{"formula": "ordered TiSi0.625Ge0.375", "sg": "Pm", "case": "[010] axis strained uniaxially by +3%", "xc": "DFT (PBE)", "lattice constant a [Å]": 7.425, "lattice constant b [Å]": 3.638, "lattice constant c [Å]": 9.393, "density [g/cm³]": 4.947, "mean distance to the nearest neighbour [Å]": 2.601, "shortest distance from Ti to its first shell of neighbours [Å]": 2.591}
{"formula": "ordered GeS0.25Se0.75", "sg": "Pm", "xc": "r2SCAN+rVV10", "lattice constant a [Å]": 4.492, "lattice constant b [Å]": 3.758, "lattice constant c [Å]": 10.86, "density [g/cm³]": 5.070, "mean distance to the nearest neighbour [Å]": 2.506}